Calculated properties

Crystal	Space group	Functional	Remark	Result	observed
GaAlP2	R3m	PET-OMat-S+D3(BJ) (machine-learned potential)	-	elastic constant C44 43.26 GPa; Poisson's ratio (Hill average) 0.257; Vickers hardness (empirical estimate) 7.422 GPa; longitudinal speed of sound in a polycrystal 6.794 km/s; transverse speed of sound in a polycrystal 3.884 km/s; elastic Debye temperature 471.7 K	-
wurtzite gallium bismide	-	revPBE	-	elastic constant C44 16.02 GPa; Poisson's ratio (Hill average) 0.261; longitudinal speed of sound in a polycrystal 2.993 km/s; transverse speed of sound in a polycrystal 1.702 km/s; elastic Debye temperature 172.1 K	-
Sn3Se2Te	P-3m1	rSCAN	doubtful	elastic constant C44 47.53 GPa; Poisson's ratio (Hill average) 0.240; longitudinal speed of sound in a polycrystal 3.870 km/s; transverse speed of sound in a polycrystal 2.263 km/s; elastic Debye temperature 243.8 K	-
CrHfCN	P3m1	PET-OMat-S (machine-learned potential)	-	elastic constant C44 162.9 GPa; Poisson's ratio (Hill average) 0.241; longitudinal speed of sound in a polycrystal 7.150 km/s; transverse speed of sound in a polycrystal 4.178 km/s; elastic Debye temperature 637.1 K	-
Zr5Al2C3	R-3m	PET-OMAD-S (machine-learned potential)	-	elastic constant C44 84.16 GPa	-
MnAuS2	R-3m	PET-OMat-S (machine-learned potential)	-	elastic constant C44 25.00 GPa; highest zone-centre vibration of the computed cell 410.8 cm⁻¹; Poisson's ratio (Hill average) 0.319; longitudinal speed of sound in a polycrystal 4.220 km/s; transverse speed of sound in a polycrystal 2.177 km/s; elastic Debye temperature 278.0 K	-
TiZrMn2O6	R3	rigid-ion Morse (force field)	-	elastic constant C44 51.12 GPa; Poisson's ratio (Hill average) 0.294; longitudinal speed of sound in a polycrystal 6.888 km/s; transverse speed of sound in a polycrystal 3.720 km/s; elastic Debye temperature 541.0 K	-
ZnGeN2	R3m	GGA-PBEsol	-	elastic constant C44 70.54 GPa	-
BaHfAsBi	R3m	PET-MAD-S 1.6 (machine-learned potential)	-	elastic constant C44 50.34 GPa; Poisson's ratio (Hill average) 0.221; longitudinal speed of sound in a polycrystal 3.580 km/s; transverse speed of sound in a polycrystal 2.142 km/s; elastic Debye temperature 227.0 K	-
Ge3S2Se	P-3m1	optB88-vdW	-	elastic constant C44 62.36 GPa; Poisson's ratio (Hill average) 0.206; longitudinal speed of sound in a polycrystal 5.131 km/s; transverse speed of sound in a polycrystal 3.124 km/s; elastic Debye temperature 370.6 K	-
ruthenium metal	Fm-3m	optB88-vdW	-	elastic constant C44 241.5 GPa; Poisson's ratio (Hill average) 0.251; longitudinal speed of sound in a polycrystal 6.742 km/s; transverse speed of sound in a polycrystal 3.886 km/s; elastic Debye temperature 533.4 K	Ru (A3, P63/mmc): Debye temperature 580 K; Ru (hcp, P63/mmc): Poisson's ratio 0.251, longitudinal speed of sound 6530 m/s (293 K), transverse speed of sound 3740 m/s
Zn2SeTe	P3m1	Stillinger-Weber (force field)	-	elastic constant C44 28.31 GPa	-
dirubidium molybdate	Fd-3m	GGA-PBEsol	-	elastic constant C44 14.18 GPa; Poisson's ratio (Hill average) 0.292; longitudinal speed of sound in a polycrystal 3.960 km/s; transverse speed of sound in a polycrystal 2.145 km/s; elastic Debye temperature 265.7 K	-
RuCoAl2	P4/mmm	SevenNet-0 (machine-learned potential)	-	elastic constant C44 72.98 GPa; Poisson's ratio (Hill average) 0.369; longitudinal speed of sound in a polycrystal 6.194 km/s; transverse speed of sound in a polycrystal 2.823 km/s; elastic Debye temperature 406.2 K	-
BiSbI6	R3	PET-MAD-S 1.6+D3(BJ) (machine-learned potential)	-	elastic constant C44 6.21 GPa; Poisson's ratio (Hill average) 0.242	-
Ir3Ti3GeSi2	P-62m	PET-OMat-S (machine-learned potential)	-	elastic constant C44 83.44 GPa; Poisson's ratio (Hill average) 0.321; longitudinal speed of sound in a polycrystal 5.432 km/s; transverse speed of sound in a polycrystal 2.789 km/s; elastic Debye temperature 377.0 K	-